First-principles data

ωB97M-V/SMD//B3LYP-D4 run on first intermediate in the aqueous cleavage of the Si-N bond of Si(NHSiH3)(NH2)2-NH2 (a cluster model of silicon nitride) by two HF, 3 further explicit waters, etchant at 1 mol/L, its parts already together, associative path; at this point: adduct finished: Wiberg bond order (WBO) of the silicon–nitrogen bond to the leaving group = 0.42, intrinsic atomic orbital partial charge on the central silicon atom = 1.77 e, net atomic charge of the leaving N from IAO population analysis = -0.78 e, WBI(Si–F, new bond) = 0.47
RPBE run on isolated Os adatom on clean Ta-terminated θ-TaN(0001) (remark: the same calculation in r2SCAN+rVV10 missed its lab check on barriers) finished: lowest hopping diffusion barrier = 0.488 eV
r2SCAN meta-GGA run on gallium nitride, B substituting for Ga paired with Cd substituting for Ga (BGa–CdGa), charge -1, atom: N with 1 B at 1.57 Å, 2 Ga at 1.95 to 1.96 Å and 1 Cd at 2.21 Å, 1.6 Å from the defect finished: ground-state Bader charge of N = -1.75 e, N Bader charge variation ΔQ with respect to the perfect lattice = -0.14 e
harmonic transition-state theory on r2SCAN+rVV10//rev-vdW-DF2 run on cyclo[C(CH2CH2)CHCHCHCH]_ads → cyclo[C(CH2CH)CHCHCHCH]_ads + H_ads at the iridium (100) surface (remark: the same calculation in rev-vdW-DF2 missed its lab check on barriers) finished: 200 °C forward rate constant, log10(k/s⁻¹) = 13.0, 300 °C forward rate constant, log10(k/s⁻¹) = 13.0, 400 °C forward rate constant, log10(k/s⁻¹) = 13.0, log10(k_rev/s⁻¹) at 300 °C, per site at unit coverages = 6.7